formula; symmetry; method; result
TaNbOs8; C2, monoclinic; r2SCAN; magnetic moment 0.0 μB per atom
Li4Ga3AlGe4; P-4m2, tetragonal; r2SCAN; cell volume per atom 18 Å³/atom